Computed values

A sheet of LaFI2 (two layers, parallel, I over La) was studied in HSE06+D3, where its theoretical lowest direct band-gap energy E_dir equals 3.800 eV and its interlayer binding energy of the bilayer equals 0.139 J/m2.
rhombohedral Ti2CuZn3 (R-3m, No. 166) was studied in HSE, where its theoretical VBM–CBM gap equals 0.00 eV.
Within r²SCAN, rhombohedral Sc4Cu2ZnAl (R-3m, No. 166) is found to have a volume per atom of 18.1 Å3/atom.
Within r2SCAN+SOC, TaNb (R-3m) (remark: doubtful: it includes the strain energy of another functional's geometry) is found to have a formation energy of 0.10 eV/atom.
monoclinic Mg2Cd2Hg2S4TeSe (Cm, No. 8) ((2,2) superlattice) was studied in GGA-PBEsol, where its volume per atom equals 26.3 Å3/atom.
tetragonal MgPbP2 (I-42d, No. 122) was studied in PET-OMAD-S+D3(BJ) (machine-learned potential), where its volume per atom equals 25.4 Å3/atom.
monoclinic ReMoB2 (P2/c, No. 13) ((2,2) superlattice) was studied in MACE-MPA-0 (machine-learned potential), where its compression modulus equals 404 GPa.
Mg2ZnAs2 (P3m1) was studied in r2SCAN+D3(BJ), where its volume per atom equals 19.5 Å3/atom.
cubic Y3ZnN (Pm-3m, No. 221) was studied in PET-MAD-S 1.6 (machine-learned potential), where its compression modulus equals 77 GPa.
Within r²SCAN, BeMgCdSSe2 (Pmm2) (1 + 1 superlattice) is found to have a CBM effective mass of 0.22 m_0.
Y4C2SeS (R3m) (1 + 1 superlattice) was studied in PET-OMat-S+D3(BJ) (machine-learned potential), where its compression modulus equals 103 GPa.
CuPdSn (I4/mmm) was studied in GGA-PBEsol, where its compression modulus equals 133 GPa.